First-principles data

NHN(ads) → NH(ads) + N(ads) on the Ir(111) surface by r2SCAN+rVV10//rev-vdW-DF2 (remark: not checked against measurements) => reaction energy with each species adsorbed separately -1.40 eV
cubic NiAl in Pm-3m, No. 221, isolated [100] wire in vacuum, 0.79 nm in diameter,, wire stoichiometry Al6Ni6, 12 atoms in the 1D unit cell by r2SCAN (remark: this method missed its lab check on elements' work functions; magnetic here, unlike the bulk, perhaps spuriously) => workfunction ϕ 4.38 eV
gas-phase reaction NH3 + SiH(OSiH3)3 → H2 + Si(NH2)(OSiH3)3, second reactant: a molecular model of a hydride; surface modeled: silica by ωB97M-V//ωB97X-D3(BJ) (remark: not checked against measurements) => enthalpy of the singlet transition state relative to the separated reactants at 298 K 136.9 kJ mol⁻¹
the aqueous equilibrium [Ti(OH)4(H2O)2] + C10H16N2O8 ⇌ [Ti(C10H12N2O8)(H2O)] + 5 H2O, ligand, in any protonation state: ethylenediaminetetraacetate by PBE0-D3(BJ)/SMD//B3LYP-D4 with no outer waters (remark: not checked against measurements, and ωB97M-V/SMD's mean absolute error on binding constants is 8.1 log units) => log K_eq at 25 °C 29.1
the reaction HiPr-amd* → iPr-amd* + H* on Al-terminated θ-CuAl2(001), HiPr-amd: N,N'-diisopropylacetamidine, iPr-amd: N,N'-diisopropylacetamidinate by harmonic transition-state theory on r2SCAN+rVV10//rev-vdW-DF2 (remark: the same calculation in rev-vdW-DF2 missed its lab check on barriers) => log10 of the forward rate coefficient in s⁻¹ at 200 °C 2.8, log10 of the forward rate coefficient in s⁻¹ at 300 °C 4.8, log10 of the forward rate coefficient in s⁻¹ at 400 °C 6.1, log10 of the site-normalized backward rate constant in s⁻¹ at unit coverages, 300 °C 2.0, log10 of the reaction probability per incident gas molecule at 300 °C 0.0
the gas-phase dissociative ionization e⁻ + TiMeCl3 → TiCl3⁺ + CH3 + 2 e⁻ by r2SCAN-D4//ωB97X-D3(BJ) (remark: not checked against measurements) => thermodynamic threshold energy at 0 K 10.96 eV
amorphous SiO2 surface bearing 4.1 OH groups per nm², reaction [C4H10O3P]* + Ru(dmbd)(CO)3 → [C4H10O3P]Ru(dmbd)(CO)2* + CO (Ru(dmbd)(CO)3 = tricarbonyl(2,3-dimethylbutadiene)ruthenium) at a full inhibitor layer of butylphosphonic acid (bound by BuPO3H2 + OH* → PC4H10O3* + H2O; 3.4 per nm²), less one molecule per cell,, 1.45 nm² supercell, gas pressure 10 Pa by transition-state theory on optB88-vdW//r2SCAN+rVV10 (remark: not checked against measurements; one patch of a glass that a learned potential made; the reference layer relaxed to a lower form; the slab has a lower form; with estimated vibrations) => E_a,des of the gaseous product at 250 °C (Arrhenius) 0.25 eV, log10 of the first-order rate constant for desorption of the gaseous product in s⁻¹ at 250 °C 10.7
cubic diamond (C), Cl_i defect, +1 charge state, 1 × 10²⁰ defects per cm³, excluding phonon scattering by free carriers by r2SCAN + T-matrix and Boltzmann transport (remark: this method missed its lab check on dopants that give free carriers) => phonon heat conductivity at a temperature of 200 K 795 W/mK, phonon heat conductivity at a temperature of 400 K 392 W/mK, phonon heat conductivity at a temperature of 600 K 344 W/mK
hydroxylated α-Al2O3 (0001) facet with bridge-bonded OH at a surface concentration of 15.3/nm², Al atom (bonded to F and 2 C, and to O of the surface) of intact adsorbed AlMe2F, 0.73 nm⁻² coverage by HSE06 ΔSCF on r2SCAN+rVV10 geometries (remark: its lab check passed, but had no case like this; its calibration, in a metal, may not carry over) => binding energy E_b of the aluminum 2p3/2 level with respect to the vacuum level of the surface without adsorbates (calibrated to one measured line) 77.63 eV
rhombohedral Pb2ZrTiO6 in R3m, No. 160, C_Pb defect, site 3a, first shell 9 × O at 2.77 Å on average, μ_i = μ_i(elemental) by HSE06 (remark: not checked against measurements) => formation energy ΔE_f with the Fermi level at the center of the bandgap 1.30 eV, preferred defect charge q with the electron chemical potential at mid-gap 2 e, E_f(q = +2, E_F = E_VBM) -2.62 eV
zinc-blende GaAs in F-43m, Cl on As's site by HSE06 => most positive thermodynamically stable charge state 2 e, lowest stable charge state 0.00 e
bare Ru(0001), HfCl4 adsorbed on a full inhibitor layer of benzenethiol (bound by PhSH → C6H5* + S* + ½ H2; 1.9 per nm²), less one molecule per cell,, 1.57 nm² cell by r2SCAN+rVV10 (remark: not checked against measurements) => adsorption energy of the intact molecule, negative when bound -2.83 eV
MgCu2-type Al2Ca by PBEsol (remark: not checked against measurements) => product of bulk resistivity and electron mean free path, ρ₀λ, for constant mean free path 11.4 ×10⁻¹⁶ Ω m²
an isolated pair of neutral Na and Pt atoms, lowest electronic state found by scalar-relativistic r2SCAN => energy of the second-lowest electron configuration found relative to the lowest at r = 0.3 Å 0.30 eV, energy of the second-lowest electron configuration found relative to the lowest at r = 0.35 Å 0.79 eV, energy of the second-lowest electron configuration found relative to the lowest at r = 0.4 Å 0.20 eV, energy of the second-lowest electron configuration found relative to the lowest at r = 0.6 Å 0.61 eV, energy of the second-lowest electron configuration found relative to the lowest at r = 0.7 Å 0.11 eV, energy of the second-lowest electron configuration found relative to the lowest at r = 0.8 Å 0.39 eV
polar dissociation of an isolated SiF(SH) molecule to SiF⁺ and SH⁻ by electron impact by r2SCAN-D4//ωB97X-D3(BJ) (remark: not checked against measurements) => thermodynamic threshold energy at 0 K 9.09 eV
a free-standing (-201) film of 6 cation layers cut from β (C2/m) Ga2O3, indexed on a 12.2 × 3.0 × 5.8 Å cell, 2×1 cell, with 2 × (O replaced by NH) on each face per 45 Å² cell by r2SCAN+rVV10 (remark: not checked against measurements) => surface energy (mean of both faces, relative to the crystal and free NH3 and H2O at 0 K) 1.61 J/m2, energy relative to the bulk β (C2/m) phase and free NH3 and H2O at 0 K 375.5 meV per cation, E(products) − E(reactants) per O replaced by NH when the bare slab reacts with NH3 and liberates H2O 0.446 eV